Calculated properties

harmonic transition-state theory on optB88-vdW//rev-vdW-DF2 gives the reaction HI* → H* + I* on Ir(111) precovered with 7.8 Cl per nm² (1.03 nm² cell) (remark: the same calculation in rev-vdW-DF2 missed its lab check on clean surfaces' barriers; the search may have missed a lower arrangement of the layer; any barrier to entering the layer is left out) a log10 of the reactive sticking probability at 300 °C, assuming no blocking by the layer of -1.0. harmonic transition-state theory on optB88-vdW//rev-vdW-DF2 gives the surface reaction CH3CH2I_ads → C2H5_ads + I_ads on Mo(110) with 5.3 × 10¹⁴ cm⁻² of preadsorbed I (surface cell area 1.12 nm²) (remark: the same calculation in rev-vdW-DF2 missed its lab check on clean surfaces' barriers; any barrier to entering the layer is left out) a log10 of the reactive sticking probability at 300 °C, assuming no blocking by the layer of -2.1. harmonic transition-state theory on RPBE//rev-vdW-DF2 predicts that the step HCOOH* → COOH* + H* on hfac-precovered Ru(0001) (1.3 hfac/nm²) (1.59 nm² cell, hfac: hexafluoroacetylacetonate) (remark: any barrier to entering the layer is left out) has a log10 of the reactive sticking probability at 300 °C, assuming no blocking by the layer of -7.0. harmonic transition-state theory on optB88-vdW//rev-vdW-DF2 predicts that the dissociation of adsorbed CH3CH2OH into adsorbed CH2CH2OH and H on Rh(111) at an EtCp precoverage of 1.9 nm⁻² (surface cell area 1.57 nm²) (remark: the same calculation in rev-vdW-DF2 missed its lab check on clean surfaces' barriers; any barrier to entering the layer is left out) has a log10 of the reactive sticking probability at 300 °C, assuming no blocking by the layer of -5.0. harmonic transition-state theory on optB88-vdW//rev-vdW-DF2 predicts that the reaction CH4* → CH3* + H* on Si-terminated NbSi2(10-12) precovered with 15.6 Si per nm² (1.53 nm² cell) (remark: the same calculation in rev-vdW-DF2 missed its lab check on clean surfaces' barriers; the layer has a lower arrangement that the search missed; the layer is metastable; may be too fast, as any rise to the separated fragments isn't counted) has a common logarithm of the reaction probability per molecule striking the surface from the gas at 300 °C of -16.5. harmonic transition-state theory on rev-vdW-DF2 predicts that the reaction SiH3CH3* → CH3* + SiH3* on Si-terminated PtSi(011) (axes b < a < c) precovered with 5.1 F per nm² (1.58 nm² cell) (remark: this method missed its lab check on clean surfaces' barriers) has a log10 of the reactive sticking probability at 300 °C, assuming no blocking by the layer of -18.9. harmonic transition-state theory on rev-vdW-DF2 predicts that the reaction Co(acac)2* → Co(acac)* + acac* on Co/Si-terminated CoSi(100) precovered with 14.1 Si per nm² (1.56 nm² cell, acac: acetylacetonate) (remark: this method missed its lab check on clean surfaces' barriers; the surface itself rearranges; DFT didn't follow the whole path; may be too fast, as any rise to the separated fragments isn't counted) has a common logarithm of the reaction probability per molecule striking the surface from the gas at 300 °C of 0.0. harmonic transition-state theory on r2SCAN+rVV10//rev-vdW-DF2 predicts that the SiH2N(CH3)2–H bond-breaking step SiH3N(CH3)2* → SiH2N(CH3)2* + H* on Si-terminated t-WSi2(112) with 9.6 CO nm⁻² preadsorbed (surface cell area 1.24 nm²) (remark: the same calculation in rev-vdW-DF2 missed its lab check on clean surfaces' barriers; the layer has a lower arrangement that the search missed; the barrier may be far too high, as the path may not begin at the reactant's lowest pose; the saddle has no imaginary mode on a rigid slab; the surface itself rearranges; counts from the reactant's rearranged layer; the search may have missed a lower arrangement of the layer; may include a further rebuilding of the surface; the layer is metastable; any barrier to entering the layer is left out; may be too fast, as any rise to the separated fragments isn't counted) has a log10 of the reactive sticking probability at 300 °C, assuming no blocking by the layer of -7.8. harmonic transition-state theory on optB88-vdW//rev-vdW-DF2 gives the reaction AlH3(N(CH3)3)* → AlH2(N(CH3)3)* + H* on Al-terminated Al3Ti(110) precovered with 7.1 CH3 per nm² (surface cell area 1.4 nm²) (remark: the same calculation in rev-vdW-DF2 missed its lab check on clean surfaces' barriers; the layer has a lower arrangement that the search missed; the layer rearranges into a higher form than its reference, and a lower one may exist; the search may have missed a lower arrangement of the layer; the layer is metastable; may be too fast, as any rise to the separated fragments isn't counted) a log10 of the reactive sticking probability at 300 °C, assuming no blocking by the layer of -1.1. harmonic transition-state theory on RPBE//rev-vdW-DF2 predicts that SiH3Cl* dissociation to SiH2Cl* + H* on the (10-12) face of Si-terminated TaSi2 carrying 7.9 CH3 per nm² (surface cell area 1.53 nm²) (remark: the layer has a lower arrangement that the search missed; the surface itself rearranges; any barrier to entering the layer is left out) has a log10 of the reactive sticking probability at 300 °C, assuming no blocking by the layer of -12.6. harmonic transition-state theory on r2SCAN+rVV10//rev-vdW-DF2 predicts that the reaction Co(tmeda)Cl2* → Co(tmeda)Cl* + Cl* on Co(0001) (tmeda: tetramethylethylenediamine) (remark: the same calculation in rev-vdW-DF2 missed its lab check on barriers; the path may not begin at the reactant's pose; it probably has a faster way to split; no saddle was found on the path; further bonds break past the saddle) has a common logarithm of the reaction probability per molecule striking the surface from the gas at 300 °C of 0.0. harmonic transition-state theory on rev-vdW-DF2 gives the reaction Ru(acac)2(CO)2* → Ru(acac)(CO)2* + acac* on Al-terminated RuAl(100) precovered with 4.3 C2H5 per nm² (1.61 nm² cell, acac: acetylacetonate) (remark: this method missed its lab check on clean surfaces' barriers; any barrier to entering the layer is left out; only an estimate, as no saddle converged; may be too fast, as any rise to the separated fragments isn't counted) a log10 of the reactive sticking probability at 300 °C, assuming no blocking by the layer of 0.0. harmonic transition-state theory on r2SCAN+rVV10//rev-vdW-DF2 predicts that SiH3Cl* → SiH2Cl* + H* on Br-precovered, Si-terminated tetragonal MoSi2(112) (6.5 Br/nm²) (surface cell area 1.24 nm²) (remark: the same calculation in rev-vdW-DF2 missed its lab check on clean surfaces' barriers; the layer has a lower arrangement that the search missed; the barrier may be too high, as the path starts above the reactants' lowest state; the surface itself rearranges; the layer rearranges into a higher form than its reference, and a lower one may exist) has a log10 of the reactive sticking probability at 300 °C, assuming no blocking by the layer of -8.9. harmonic transition-state theory on RPBE//rev-vdW-DF2 predicts that the reaction SiO* → O* + Si* on Si-terminated Mo3Si(110) precovered with 17.7 Si per nm² (1.35 nm² cell) (remark: the barrier may be too high, as the path starts above the reactants' lowest state; the search may have missed a lower arrangement of the layer) has a common logarithm of the reaction probability per molecule striking the surface from the gas at 300 °C of 0.0. harmonic transition-state theory on RPBE//rev-vdW-DF2 predicts that SiH3N(CH3)2(ads) → N(CH3)2(ads) + SiH3(ads) on Si-terminated TiSi2(111) (C54 phase) precovered with 5.9×10¹⁴ I atoms/cm² (surface cell area 1.36 nm²) (remark: the layer has a lower arrangement that the search missed; the surface itself rearranges; any barrier to entering the layer is left out; may be too fast, as any rise to the separated fragments isn't counted) has a log10 of the reactive sticking probability at 300 °C, assuming no blocking by the layer of -24.1. harmonic transition-state theory on RPBE//rev-vdW-DF2 predicts that the dissociation of adsorbed Co(CO)3(NO) into adsorbed Co(CO)3 and NO on the Al/Co-terminated CoAl(110) surface bearing 2.2 CH3CH(CH2)CH3 per nm² (surface cell area 0.91 nm²) (remark: the layer rearranges into a higher form than its reference, and a lower one may exist; the barrier may be far too high, as the top wasn't joined to the reactant; no saddle, as the path falls straight to the products; may be too fast, as any rise to the separated fragments isn't counted) has a log10 of the reactive sticking probability at 300 °C, assuming no blocking by the layer of -6.2.